First-principles data

[rev-vdW-DF2] low-cristobalite SiO₂(101) (single-silanol coverage: 4.9 nm⁻²), band of the bend of OH bonded to Hf (mixed with the torsion of OH bonded to Si; one mode per cell) at the reacting site after the step Hf-O-H* + TiCl4 → Hf-O-TiCl3* + HCl (earlier: HfCl4 binds at O-H and loses Cl as HCl, then H2O replaces the grafted group's Cl with OH, releasing HCl (three times)), computational cell 1.6 nm² in area (remark: such values missed their lab check in r2SCAN+rVV10; the product may have lower forms): wave number (harmonic) = 469 cm-1